Computed values

DFT-r2SCAN gives La$_2$Y$_3$Sn$_4$ (P2$_1$/c) a 5d orbital population per La atom (occupied states) of 2.0, a barycentre of the filled part of the La 5d band referenced to the Fermi energy of -1.74 eV, a 4f orbital population per La atom (occupied states) of 0.1, a barycentre of the filled part of the La 4f band referenced to the Fermi energy of -1.15 eV, a 4d orbital population per Y atom (occupied states) of 2.0 and a barycentre of the filled part of the Y 4d band referenced to the Fermi energy of -1.78 eV.
DFT-r2SCAN predicts that ScRhSn4 (I4/mcm) has a 3d orbital population per Sc atom (occupied states) of 1.9, a barycentre of the filled part of the Sc 3d band referenced to the Fermi energy of -1.86 eV, a 4d orbital population per Rh atom (occupied states) of 8.5, a barycentre of the filled part of the Rh 4d band referenced to the Fermi energy of -2.52 eV, a 5s orbital population per Sn atom (occupied states) of 1.5 and a barycentre of the filled part of the Sn 5s band referenced to the Fermi energy of -7.21 eV.
DFT-r2SCAN predicts that PdP$_2$O$_7$ (P2$_1$/c) has a 4d orbital population per Pd atom (occupied states) of 7.8, a palladium 4d band centre (filled states only, valence band top at zero) of -3.75 eV, a 3p orbital population per P atom (occupied states) of 1.1, a phosphorus 3p band centre (filled states only, valence band top at zero) of -5.67 eV, a 2p orbital population per O atom (occupied states) of 4.9 and an oxygen 2p band centre (filled states only, valence band top at zero) of -3.36 eV.
DFT-r2SCAN gives Nb$_3$Ni$_2$Pt$_3$ (Immm) a 4d orbital population per Nb atom (occupied states) of 4.3, a barycentre of the filled part of the Nb 4d band referenced to the Fermi energy of -2.74 eV, a 3d orbital population per Ni atom (occupied states) of 8.8, a barycentre of the filled part of the Ni 3d band referenced to the Fermi energy of -2.02 eV, a 5d orbital population per Pt atom (occupied states) of 8.8 and a barycentre of the filled part of the Pt 5d band referenced to the Fermi energy of -4.10 eV.
DFT-r2SCAN gives Na3MnCr2Se6 (C2/m) a 3d orbital population per Mn atom (occupied states) of 5.3, a barycentre of the filled part of the Mn 3d band referenced to the Fermi energy of -3.46 eV, a 3d orbital population per Cr atom (occupied states) of 4.7, a barycentre of the filled part of the Cr 3d band referenced to the Fermi energy of -2.37 eV, a 4p orbital population per Se atom (occupied states) of 4.9 and a barycentre of the filled part of the Se 4p band referenced to the Fermi energy of -2.87 eV.
r2SCAN+rVV10 predicts that K$_3$NaTh$_2$Te$_6$ (C2/m) has a 3p orbital population per K atom (occupied states) of 6.0, a potassium 3p band centre (filled states only, valence band top at zero) of -13.60 eV, a 6d orbital population per Th atom (occupied states) of 2.4, a 5f orbital population per Th atom (occupied states) of 0.6, a thorium 5f band centre (filled states only, valence band top at zero) of -0.99 eV and a 5s orbital population per Te atom (occupied states) of 1.7.
r2SCAN+U predicts that La$_4$NiAl$_3$O$_{12}$ (I4/mmm) has a 5d orbital population per La atom (occupied states) of 1.1, a lanthanum 5d band centre (filled states only, valence band top at zero) of -3.18 eV, a 4f orbital population per La atom (occupied states) of 0.2, a lanthanum 4f band centre (filled states only, valence band top at zero) of -2.16 eV, a 3d orbital population per Ni atom (occupied states) of 8.0 and a nickel 3d band centre (filled states only, valence band top at zero) of -3.70 eV.
DFT-r2SCAN gives YNi4Al (Cmmm) a 4d orbital population per Y atom (occupied states) of 2.2, a barycentre of the filled part of the Y 4d band referenced to the Fermi energy of -2.72 eV, a 3d orbital population per Ni atom (occupied states) of 8.9, a barycentre of the filled part of the Ni 3d band referenced to the Fermi energy of -1.89 eV, a 3p orbital population per Al atom (occupied states) of 2.5 and a barycentre of the filled part of the Al 3p band referenced to the Fermi energy of -3.55 eV.